Simulation summary

With HISS, we obtain for a (100) slab of KHSe₃ (space group No. 2) (t_film = 12.6 Å) an ionization energy of 5.53 eV.
Calculations on the Hᵢ⁰ defect in HgCd₂Te₃ (space group No. 156) (simulation box of 36 atoms) with r²SCAN yield a maximum host-atom displacement of 0.544 Å.
With r²SCAN+SOC, we obtain for K2OsO2Cl4 (space group I4/mmm) a calculated Eg (direct) of 2.121 eV.
With r²SCAN, we obtain for GaZn₃Ni₃ (space group No. 166) an a-axis length of 7.974 Å and a lattice parameter c of 4.927 Å.
Calculations on Au₂SrSiSe₄ (space group No. 23) with GGA-PBEsol yield a V/N of 25.4 Å³ per atom.
Calculations on a (100) slab of SnIn₂ZnSr (space group No. 107) (t_film = 7.1 Å) with r²SCAN yield a mean NN distance of 2.894 Å, a height difference between the highest and lowest nuclei in the film of 5.177 Å and a smallest interatomic separation of 2.658 Å.
Calculations on a (100) slab of Cu₂Ni₃Co (space group No. 31) (t_film = 3.7 Å) with HSE03 yield an electron work function of 4.32 eV.
With PET-MAD-S 1.6 (machine-learned potential), we obtain for VPbO₃Cl (space group No. 62) a V/N of 16.1 Å³ per atom.
With r²SCAN, we obtain for the V_H⁰ defect (site 1 of 2) in CuKH₂ (space group No. 12) (32-atom supercell, elemental reference states) a defect formation energy of 1.40 eV.
With r²SCAN, we obtain for PtCo₂ (space group No. 139) a DOS near EF (about ±0.4 eV) of 0.866 states/eV per atom, a near-EF spin polarization of -64.18 % and a largest atomic spin magnetic moment of 1.950 μB.
Calculations on the Se_O defect in Cu₂SrO₄ (space group No. 88) (1-in-16 replacement) with SCAN+rVV10 (remark: doubtful: it includes the strain energy of another functional's geometry) yield a substitution energy E_sub of 3.05 eV.
With MS1, we obtain for the V_Y⁰ defect in ZnPt₂Y (space group No. 123) (32-atom supercell, elemental reference states) (remark: doubtful: it includes the strain energy of another functional's geometry) a defect formation energy of 4.01 eV.
With rSCAN, we obtain for Al₄GaPAs₄ (space group No. 8) a hole eff. mass (directional harmonic avg.) of 0.257 m0.
With rev-vdW-DF2, we obtain for a (101̄0) slab of NaN₃ (sodium azide) (space group No. 166) (t_film = 8.4 Å) an ionization energy of 4.23 eV.
Calculations on the Ag_Rh defect (site 2 of 2) in Rh₃Ir₅ (space group No. 123) (16.7% Ag substitution) with r²SCAN yield an a-axis length of 2.718 Å, a lattice parameter c of 15.47 Å, a ⟨dNN⟩ (dopant site, 12-fold coordination) of 2.766 Å and a relative change in mean atomic volume of 1.369 %.
Calculations on BaSrZn2 (space group P4/mmm) with HSE06 yield a DOS near EF (about ±0.4 eV) of 0.661 states/eV per atom.
With r²SCAN, we obtain for Al₂WTi₃ (space group No. 123) an a-axis length of 3.235 Å and a lattice parameter c of 9.230 Å.
With HSE06, we obtain for the Si_In defect in NaCl-type indium(III) arsenide (1-in-16 replacement) (remark: doubtful) a DOS near EF (about ±0.4 eV) of 0.445 states/eV per atom.
With GGA-PBEsol, we obtain for the As_P⁰ defect in AlIn₂PAs₂ (space group No. 119) (simulation box of 30 atoms) a calculated widest gap in the density of states around EF of 0.575 eV and a calculated HOMO-LUMO energy gap ΔEHL of 0.575 eV.
Calculations on the Sc_Ti defect in SnTi₃ (space group No. 221) (8.33% Sc substitution) with r²SCAN+D3(BJ)-ATM yield a DOS near EF (about ±0.4 eV) of 1.317 states/eV per atom.
With HSEsol+SOC, we obtain for a (112̄0) slab of GaNiV (space group No. 194) (t_film = 4.1 Å) a DOS near EF (about ±0.2 eV) of 0.728 states/eV per atom.
With HSE03, we obtain for the (110) surface of OsSbTe (space group P21/c) (8.9 Å film) a calculated VBM–CBM gap of 0.00 eV.
With HSE06, we obtain for BeP₂ (beryllium diphosphide) (space group No. 92) a calculated Eg (direct) of 2.183 eV.
With PBEsol+U, we obtain for a free-standing 2D crystal of WFeO₄Cl (space group No. 129) (number of layers: 1) (remark: not the ground state) an electron affinity of 5.80 eV.
With HISS, we obtain for a (100) slab of Ni₂NbSi₂ (space group No. 139) (t_film = 5.4 Å) (remark: doubtful: it includes the strain energy of another functional's geometry) an E_surf of 2.69 J/m^2.
With HSE06, we obtain for the Ta_Sb defect in famatinite (Cu₃SbS₄) (1-in-4 replacement) (remark: doubtful: it includes the strain energy of another functional's geometry) a substitution energy E_sub of -2.78 eV.
With vdW-DF-cx, we obtain for a (010) slab of Al₃ZnSr₂ (space group No. 8) (t_film = 11.7 Å) an electron work function of 3.38 eV.
Calculations on the (001) surface of In5Sn2Bi4 (space group P2/m) (11.0 Å film) with GGA-PBEsol yield a mean NN distance of 3.135 Å, a height difference between the highest and lowest nuclei in the film of 8.559 Å and a smallest interatomic separation of 3.091 Å.
Calculations on Ta3WSe8 (space group Cm) with HISS yield a DOS near EF (about ±0.4 eV) of 0.281 states/eV per atom.
Calculations on a (010) slab of Ga₃InAsSb₃ (space group No. 8) (t_film = 5.5 Å) with HSE06 (remark: doubtful) yield an electron work function of 4.50 eV.
Calculations on a neutral La-on-Ag antisite (4-fold site) in La2Ag3Zn4In (space group P-4m2) (30-atom cell) with r²SCAN yield a DOS near EF (about ±0.4 eV) of 0.633 states/eV per atom.
Calculations on the S_Ga⁰ defect (next to 1 In and 3 S) in Ga₂In₆Se₇S (space group No. 156) (48-atom supercell, elemental reference states) with r²SCAN+D3(BJ) yield a defect formation energy of 1.82 eV.